Computed values

Sn2AcBr7 [#9]; HSE06 hybrid DFT; calculated minimum vertical gap between the valence and conduction bands 3.65 eV
Al3Pd2La [#12]; PBEsol, Reuss's bound at 300 K; bulk modulus in the Reuss approximation at 300 K calculated with the PBEsol functional 99.6 GPa